Simulation summary

Calculations on Sn2CoCu4Ag (Pmm2) with r2SCAN meta-GGA yield a theoretical density of 9.153 g/cm³, a mean nearest-neighbor separation of 2.632 Å, a unit-cell edge length a of 4.303 Å, a b-axis length of 5.688 Å, a lattice parameter c of 4.880 Å and a Co-site bond length averaged over the 12 nearest neighbours of 2.722 Å.
With PET-OMat-S (machine-learned potential), we obtain for VIrGe (P-42m) (remark: without LO-TO splitting) a highest Γ-point phonon frequency of 334 1/cm.